Simulation summary

crystal & space group & functional & electric field gradient Vzz at Pd [×10²¹ V/m²] & EFG asymmetry (Pd) & magnitude of the Pd quadrupole coupling constant [MHz] & position of the highest-frequency peak in the palladium NQR spectrum [MHz] & electric field gradient Vzz at C [×10²¹ V/m²] & EFG asymmetry (C) \\
\hline
PdTi₃C & C2/m & r2SCAN & -4.89 & 0.41 & 78.1 & 22.7 & -0.48 & 0.86 \\